DFT results

HgAg6Cl8 [Fm-3m] by WC (remark: doubtful: it includes the strain energy of another functional's geometry) -> E_form -0.46 eV per atom
monoclinic InAl2Sb3 [Cm], Cm order with 44% unlike pairs by rSCAN (remark: doubtful: it includes the strain energy of another functional's geometry) -> E_form -0.24 eV per atom
rhombohedral Zr3SiO8 [R-3m] by SevenNet-0 (machine-learned potential) -> E_form -3.04 eV per atom
orthorhombic Au4Ga7Al [Amm2] by WC -> E_form -0.24 eV per atom
trigonal Sn3S2Se4 [P-3m1] by PBE+D3(BJ) -> E_form -0.41 eV per atom
cubic MoOBr [F-43m] by DFT (PBE) (remark: not the ground state) -> E_form -0.84 eV per atom
cubic germanium monosulfide [F-43m] by DFT-LDA -> E_form 0.03 eV per atom [measured: GeS (orthorhombic, Pnma): formation enthalpy = -69 kJ/mol, or -0.358 eV/atom]
Sr3HfRuO7 [I4mm] by SevenNet-0 (machine-learned potential) -> E_form -2.62 eV per atom